Computed values

Cl-adsorbed hcp Ru(101̄0) surface with one Cl adatom per surface cell (termination whose next layer down is at a depth of 0.78 Å, surface supercell area 92 Å²) was studied in DFT-r2SCAN, where its mean Ru–Cl bond distance across the interface between added atoms and substrate equals 2.39 angstrom.